{"compound": "Cd₂SnTe₃(100)", "space_group": "I4/mmm", "system": "6.6 Å thin film", "method": "DFT (PBE)", "density of states within about 0.2 eV of the Fermi level [states/eV per atom]": 0.388}
{"compound": "Ti₃WN₄", "space_group": "P3̄m1", "system": "neutral titanium monovacancy (V(Ti)) (site 2 of 2), 32 atoms/cell", "method": "DFT-LDA", "density of states within about 0.4 eV of the Fermi level [states/eV per atom]": 0.415}
{"compound": "Ni₈PtMn₃", "space_group": "P4/mmm", "system": "cobalt replacing nickel (Co(Ni)) (site 2 of 3), Co doping level: 6.25%", "method": "DFT (PBE)", "lattice constant a [Å]": 3.620, "lattice constant c [Å]": 10.82, "mean distance from the doped site to its 12 nearest neighbours [Å]": 2.534, "change in volume per atom [%]": -0.046}
{"compound": "InAu(110)", "space_group": "P4/mmm", "system": "8.0 Å thin film", "method": "r2SCAN meta-GGA", "work function [eV]": 4.45}
{"compound": "Ge₅C₃", "space_group": "P4̄3m", "method": "DFT (PBE)", "volume [Å³/atom]": 14.9}
{"compound": "AlYO₃", "space_group": "R32", "method": "HSE06 hybrid DFT", "calculated widest gap near the Fermi level [eV]": 5.869, "calculated gap between filled and empty levels [eV]": 5.869}
{"compound": "Si3C2Sn", "space_group": "P3m1", "system": "(11-20) surface, 5.3 Å film", "method": "DFT (PBE)", "calculated band gap [eV]": 0.00}
{"compound": "ordered Si₀.₁₂₅Ge₀.₈₇₅", "space_group": "Amm2", "system": "aluminum replacing germanium (Al(Ge)) (site 4 of 5), substituted fraction x = 1/28", "method": "optB86b-vdW", "remark": "doubtful: it includes the strain energy of another functional's geometry", "substitution energy [eV]": 0.08}
{"compound": "GeTiO₄", "space_group": "P312", "method": "r2SCAN meta-GGA", "lattice constant a [Å]": 5.568, "lattice constant c [Å]": 9.421, "density [g/cm³]": 2.422, "mean distance to the nearest neighbour [Å]": 1.752, "mean distance from Ge to its 4 nearest neighbours [Å]": 1.735}
{"compound": "ZrHfAl₄C₅", "space_group": "R3m", "system": "neutral aluminum monovacancy (V(Al)) (site 2 of 4), 33 atoms per supercell, pure elements as reference", "method": "RPBE", "remark": "doubtful: it includes the strain energy of another functional's geometry", "defect formation energy [eV]": 5.41}
{"compound": "FeMn(110)", "space_group": "P4/mmm", "system": "6.9 Å thin film", "method": "BLYP", "remark": "doubtful", "density of states within about 0.2 eV of the Fermi level [states/eV per atom]": 1.835}
{"compound": "In₂CuS₄", "space_group": "Fd3̄m", "method": "DFT (PBEsol)", "remark": "doubtful", "density of states within about 0.4 eV of the Fermi level [states/eV per atom]": 0.529}
{"compound": "MoNbN₂", "space_group": "P6̄m2", "system": "manganese replacing molybdenum (Mn(Mo)), substituted fraction x = 1/9", "method": "r2SCAN meta-GGA", "lattice constant a [Å]": 2.938, "lattice constant c [Å]": 5.534, "mean distance from the doped site to its 6 nearest neighbours [Å]": 2.244, "change in volume per atom [%]": -0.024}
{"compound": "AlIn₂As₂Sb(112̄0)", "space_group": "P3m1", "system": "8.6 Å thin film", "method": "DFT (PBEsol)", "ionization energy [eV]": 4.90}
{"compound": "Cu2TlTe2", "space_group": "I4/mmm", "system": "(100) surface, 7.8 Å film", "method": "DFT-LDA", "density of states within about 0.2 eV of the Fermi level [states/eV per atom]": 0.528}
{"compound": "TaHf₃Si₈", "space_group": "C222", "system": "neutral silicon monovacancy (V(Si)) (next to 4 Hf, 9 Si and 1 Ta), 24 atoms/cell", "method": "r2SCAN meta-GGA", "density of states within about 0.4 eV of the Fermi level [states/eV per atom]": 0.328}